{"formula": "BePdF₄", "sg": "No. 82", "xc": "DFT (r2SCAN)", "heat of formation [eV/atom]": -2.37}
{"formula": "K3TiPt2", "sg": "P-3m1", "xc": "DFT-PBEsol", "heat of formation [eV/atom]": -0.20}
{"formula": "Hf₂O", "sg": "No. 164", "xc": "DFT (r2SCAN)", "heat of formation [eV/atom]": -1.89}
{"formula": "Sc3Ir2Si3", "sg": "Cmcm", "xc": "DFT (r2SCAN)", "heat of formation [eV/atom]": -1.11}
{"formula": "Cs₃Sb₂I₉ (cesium antimony iodide)", "sg": "No. 164", "xc": "r2SCAN+rVV10", "heat of formation [eV/atom]": -1.03}
{"formula": "Th₃IrPt₂Ga₃", "sg": "No. 189", "xc": "DFT (r2SCAN)", "heat of formation [eV/atom]": -1.09}
{"formula": "RbKO", "sg": "P4/nmm", "xc": "DFT (r2SCAN)", "heat of formation [eV/atom]": -1.09}
{"formula": "SrCu₂O₂", "sg": "No. 141", "xc": "DFT (r2SCAN)", "heat of formation [eV/atom]": -1.53}
{"formula": "BeWN₂", "sg": "No. 186", "xc": "DFT (r2SCAN)", "heat of formation [eV/atom]": -0.91}
{"formula": "MgGa2Se4", "sg": "R-3m", "xc": "r2SCAN+rVV10", "heat of formation [eV/atom]": -0.91}
{"formula": "Sr2ScIn3O8", "sg": "Pmn21", "xc": "DFT (r2SCAN)", "heat of formation [eV/atom]": -2.59}
{"formula": "PdCu₂H₂", "sg": "No. 164", "xc": "DFT (r2SCAN)", "heat of formation [eV/atom]": 0.08}
{"formula": "orthorhombic perovskite SmRhO₃", "xc": "DFT (r2SCAN)", "heat of formation [eV/atom]": -2.40}
{"formula": "LiTaO₂", "sg": "No. 160", "xc": "DFT-PBEsol", "heat of formation [eV/atom]": -2.44}
{"formula": "HgGa₂O₄", "sg": "No. 227", "xc": "hybrid DFT (HSE06)", "heat of formation [eV/atom]": -1.44}
{"formula": "LuTcMn2B2", "sg": "Cmmm", "xc": "DFT (r2SCAN)", "heat of formation [eV/atom]": -0.37}